At the r2SCAN shifted to the HSE06 gap level, AgBaNpO₅ [C2/c] shows a long-wavelength refractive index of 2.15, a high-frequency dielectric constant ε∞ of 4.61, a real part of the complex refractive index at 589 nm of 2.30, a double refraction at long wavelengths of 0.081, a 589 nm birefringence of 0.153 and a photon energy hν at the 1 per micron onset of direct absorption of 2.47 eV.

At the r2SCAN shifted to the HSE06 gap level, Li2NdErSe4 [P2/m] shows a long-wavelength refractive index of 2.49, a high-frequency dielectric constant ε∞ of 6.20, a real part of the complex refractive index at 589 nm of 2.68, a double refraction at long wavelengths of 0.117, a 589 nm birefringence of 0.160 and a photon energy hν at the 1 per micron onset of direct absorption of 3.20 eV.

At the r2SCAN shifted to the HSE06 gap level, Cu₆S₈WZr [F4̄3m] shows a long-wavelength refractive index of 2.57, a high-frequency dielectric constant ε∞ of 6.59, a real part of the complex refractive index at 589 nm of 2.84, a photon energy hν at the 1 per micron onset of direct absorption of 2.51 eV, a computed offset of the absorption onset above the band gap of 0.33 eV and a photon energy hν at the 10 per micron onset of direct absorption of 2.74 eV.

At the r2SCAN+rVV10 shifted to the HSE06 gap level, BaPb4Cl10 [R-3m] shows a long-wavelength refractive index of 2.01, a high-frequency dielectric constant ε∞ of 4.06, a real part of the complex refractive index at 589 nm of 2.07, a double refraction at long wavelengths of 0.002, a 589 nm birefringence of 0.001 and an Abbe value of 24.

At the r2SCAN shifted to the HSE06 gap level, FeSe₃TlV [P2₁/m] shows a long-wavelength refractive index of 3.48, a high-frequency dielectric constant ε∞ of 12.1, a real part of the complex refractive index at 589 nm of 3.50, a double refraction at long wavelengths of 0.427, a 589 nm birefringence of 0.238 and a photon energy hν at the 1 per micron onset of direct absorption of 0.87 eV.

At the r2SCAN+rVV10 shifted to the HSE06 gap level, RbInICl [R3m] shows a long-wavelength refractive index of 1.99, a high-frequency dielectric constant ε∞ of 3.97, a real part of the complex refractive index at 589 nm of 2.09, a double refraction at long wavelengths of 0.049, a 589 nm birefringence of 0.058 and an Abbe value of 14.

According to r2SCAN shifted to the HSE06 gap, As₆Ca₅Si₂ [Pbam] has a long-wavelength refractive index of 3.13, a high-frequency dielectric constant ε∞ of 9.77, a real part of the complex refractive index at 589 nm of 3.54, a double refraction at long wavelengths of 0.042, a 589 nm birefringence of 0.114 and a photon energy hν at the 1 per micron onset of direct absorption of 1.17 eV.

At the r2SCAN+rVV10 shifted to the HSE06 gap level, La4PN2Te2 [C2/m] shows a long-wavelength refractive index of 3.32, a high-frequency dielectric constant ε∞ of 11.0, a real part of the complex refractive index at 589 nm of 2.71, a double refraction at long wavelengths of 0.760, a 589 nm birefringence of 0.620 and a photon energy hν at the 1 per micron onset of direct absorption of 0.85 eV.